DFT results

Crystal	Theory	Remark	Result
β-Ga2O3–β-Al0.75In0.5Ga0.75O3 heterointerface (substrate: β-Al0.75In0.5Ga0.75O3(−201))	a dielectric-dependent hybrid with spin–orbit coupling	-	electron barrier from β-Ga2O3 into β-Al0.75In0.5Ga0.75O3 0.372 eV; calculated E_g(β-Ga2O3) 4.779 eV; calculated E_g(β-Al0.75In0.5Ga0.75O3) 4.957 eV
film of LaPd3(100) (Pm-3m) on YF3(010) (Pnma)	r2SCAN+rVV10	this method failed a lab check: work of separation	work of separation W_sep 0.61 J/m2